First-principles data

Calculations on AlScTe₂ [P6̄m2] ((2,2) superlattice) with LDA (remark: doubtful: it includes the strain energy of another functional's geometry) yield an E_f of -0.70 eV per atom.
Calculations on Ga₂Al₂Se₃STe₂ [Pm] ((2,2) superlattice) with SevenNet-l3i5 (machine-learned potential) yield a volume of 29.4 Å³ per atom.
With r2SCAN, we obtain for NbSeS [P3m1] (2 + 2 superlattice) a calculated band gap of 0.00 eV.
Calculations on YPdAsP [P4/nmm] with LDA yield a density of states within about 0.4 eV of the Fermi energy of 0.667 states/eV per atom.
With PBEsol, we obtain for TiPbS₃ [Pm3̄m] an E_f of -0.83 eV per atom.
With PBEsol, we obtain for chalcopyrite zinc silicon phosphide [I4̄2d] an orientationally averaged effective hole mass (harmonic average) of 0.269 m_e. When it is measured, the hole mass is 0.4 m_e (300 K, Hall effect).
Calculations on SnPbMg2Se2Te2 [P3m1] (2 + 2 superlattice) with PET-OMat-S (machine-learned potential) yield a volume of 32.7 Å³ per atom.
With HSE06+D3, we obtain for a 2D sheet of gallium selenide (GaSe) a unit-cell parameter a of 3.772 Å, a mean nearest-neighbor separation of 2.454 Å and a vertical height h between the lowest and highest atoms of 4.746 Å.
Calculations on Ta5Ru [C2/m] with SCAN yield a density of states within about 0.4 eV of the Fermi energy of 0.722 states/eV per atom.
With PBEsol, we obtain for VNbIn₂O₈ [Amm2] ((1,1) superlattice) an orientationally averaged effective hole mass (harmonic average) of 1.637 m_e.
Calculations on NiLa [P6₃/mmc] with HSE06 yield a density of states within about 0.4 eV of the Fermi energy of 0.746 states/eV per atom.
Calculations on WMoB₄ [R3̄m] ((2,2) superlattice) with PBEsol yield a calculated band gap of 0.00 eV.
Calculations on NbTaSc₂N₄ [R3m] ((1,1) superlattice) with PBEsol yield an E_f of -1.74 eV per atom.
With HSE06, we obtain for A-gadolinium oxide (remark: doubtful: the k-points may have missed a band edge, or a crossing of bands) a calculated band gap of 5.58 eV. Measurements on Gd2O3 (cubic, Ia-3) find a band gap of 5.4 eV.
Calculations on MgZnC [P4/nmm] (1 + 1 superlattice) with PET-OMat-S (machine-learned potential) yield an E_f of 0.44 eV per atom.
With MACE-MPA-0 (machine-learned potential), we obtain for Sc₂AgCuS₄ [I4̄] ((1,1) superlattice) a Debye temperature from elastic constants of 202.5 K.
With mBEEF, we obtain for PdAuSn8 [P2/c] (2 + 2 superlattice) a calculated band gap of 0.00 eV.
With r2SCAN, we obtain for a 2D sheet of MgCaSbI (double layer, interlayer rotation 180°, I at the Ca top site) an E_vac − E_VBM of 5.42 eV.
With LDA, we obtain for PdNbTa [P4/mbm] ((1,1) superlattice) an E_f of -0.10 eV per atom.
Calculations on AgCuTh₂P₂O₂ [P4̄m2] with OFR2 yield a density of states within about 0.4 eV of the Fermi energy of 0.038 states/eV per atom.
Calculations on LaYZn2As2O2 [P4mm] (1 + 1 superlattice) with PBEsol yield an electron effective mass of 0.23 m_e.
With r2SCAN, we obtain for cesium tetrachloroaurate (CsAuCl₄) [C2/c] a volume of 32.5 Å³ per atom.
Calculations on FeV [Pm3̄m] with LDA yield a calculated band gap of 0.00 eV.
With PET-MAD-S 1.6 (machine-learned potential), we obtain for GaAlCu₂Sr₂N₂ [P4mm] ((1,1) superlattice) an E_f of -0.57 eV per atom.